At the HSE06 hybrid DFT level, GeS2 (space group P42/nmc) (remark: or more) shows a HSE06 hole effective mass along the heaviest direction of 50 mₑ. At the HSE06 hybrid DFT level, Rb3K3NaMg7H8F13 (space group Pmm2) (carriers: holes) (remark: or more) shows a HSE06 hole effective mass along the heaviest direction of 50 mₑ. According to HSE06 hybrid DFT, silicon carbide (space group P3̄m1) (remark: or more) has a HSE06 hole effective mass along the heaviest direction of 50 mₑ. According to HSE06 hybrid DFT, Zn4In2As3I5 (space group Pmm2) (carriers: both) (remark: or more) has a HSE06 hole effective mass along the heaviest direction of 50 mₑ. According to HSE06 hybrid DFT, Si₈BC₈P (space group P3m1) (remark: or more) has a HSE06 hole effective mass along the heaviest direction of 50 mₑ. According to HSE06 hybrid DFT, SrCrO₂ (space group P4/mmm) (remark: or more, without spin-orbit coupling) has a HSE06 hole effective mass along the heaviest direction of 50 mₑ. At the HSE06 hybrid DFT level, YInO2 (space group R3m) (remark: or more) shows a HSE06 hole effective mass along the heaviest direction of 50 mₑ. According to HSE06 hybrid DFT, Cd₃InGa₂As₃S₃ (space group Pmm2) (carriers: holes) (remark: or more) has a HSE06 hole effective mass along the heaviest direction of 50 mₑ. At the HSE06 hybrid DFT level, infinite-layer SrCuO2 (space group P4/mmm) (remark: or more, without spin-orbit coupling) shows a HSE06 hole effective mass along the heaviest direction of 50 mₑ. At the HSE06 hybrid DFT level, Mg₂ZnBN₃ (space group P6₃/mmc) (remark: or more) shows a HSE06 hole effective mass along the heaviest direction of 50 mₑ. At the HSE06 hybrid DFT level, Zn₅Ga₅SbAs₄S₅ (space group Pmm2) (carriers: holes) (remark: or more) shows a HSE06 hole effective mass along the heaviest direction of 50 mₑ. According to HSE06 hybrid DFT, LiRhO₂ (space group I4₁/amd) (carriers: holes) (remark: or more) has a HSE06 hole effective mass along the heaviest direction of 50 mₑ. According to HSE06 hybrid DFT, CuCdO₂ (space group P4/mmm) (carriers: holes) (remark: or more, without spin-orbit coupling) has a HSE06 hole effective mass along the heaviest direction of 50 mₑ.